When the recoil ejection of HCl from the surface of hydroxylated monoclinic HfO2(-111) surface carrying 2.3 terminal and 2.3 bridging OH per nm², modified by 6.1 added HCl per nm² (single trajectory, 0.3374 eV kick to the whole HCl along the outward normal, not covalently bound, Cl topmost, 1.31 nm² surface cell at 0 K) is calculated with r2SCAN molecular dynamics, the magnetic moment summed over the atomic spheres of the HCl at 40.3 fs is 0.00 μB, the magnetic moment summed over the atomic spheres of the HCl at 85.3 fs is 0.00 μB and the magnetic moment summed over the atomic spheres of the HCl at 142.3 fs is 0.00 μB.